Calculated properties

| formula | symmetry | case | method | max. atomic spin moment ms [μB] |
|---|---|---|---|---|
| tetragonal NiGeSe2 | #99 | cell parameters taken from PbGeSe2 | HSEsol | 0.849 |